Calculated properties

transition-state theory on r2SCAN+rVV10 gives the reaction F* + RuO4 → RuO4F* (bound by one of its O in the place of that F) on a-HfO2 surface covered with fluorine at 6.7 atoms/nm² (1.19 nm² cell, gas at 10 Pa) (remark: this method missed its lab check on sticking probabilities; one patch of a glass that a learned potential made; the slab has a lower form) an Arrhenius activation energy Ea with the adsorbed state as initial state, T = 250 °C of 1.64 eV, a log10 of the pre-exponential factor for the reaction from the adsorbed state in s⁻¹ at 250 °C of 11.7, a log10 of the rate constant from the adsorbed state in s⁻¹ at 250 °C of -4.1, a log10 of the rate constant of the reverse reaction in s⁻¹ at 250 °C of 9.8 and a log10(forward TOF / s⁻¹) at 250 °C, without the back reaction of -6.6.

DFT-r2SCAN predicts that a Ga atom (bonded to 4 O; 3.49 Å from the defect) at interstitial H (charge -1; as a hydroxyl; nearest metals Zn at 2.3 Å, Ga at 2.4 Å, Ga at 2.4 Å, In at 2.8 Å and In at 2.9 Å) in amorphous indium gallium zinc oxide with an atomic ratio of In:Ga:Zn = 2:2:1 (remark: such values missed their lab check; a learned potential made the glass; it may ionize in a larger cell; metals trap two of the electrons, and in HSE06 such forms are almost never as stable as charge +1) has a C_Q (e²qQ/h) of ⁷¹Ga of 29.1 MHz and a quadrupole asymmetry parameter η of 0.24.

LAK on r2SCAN geometries predicts that an O atom (bonded to 1 In, 1 Ga and 2 Zn; 3.02 Å from the defect) at an O vacancy (charge 0; the missing O was bonded to 1 Ga and 3 Zn; nearest metals Zn at 1.7 Å, Ga at 1.8 Å, Zn at 2.2 Å, Zn at 3.3 Å and Zn at 3.5 Å) in low-density amorphous InGaZnO4 (5.53 g/cm³) (remark: such values missed their lab check; a learned potential made the glass) has a ¹⁷O quadrupole coupling constant (C_Q) of -1.31 MHz.

CCSD(T)//PBE0-D3(BJ) gives the gas-phase reaction SiFI3 → SiFI2 + I a ΔH_rxn at 298 K of 289.8 kJ/mol.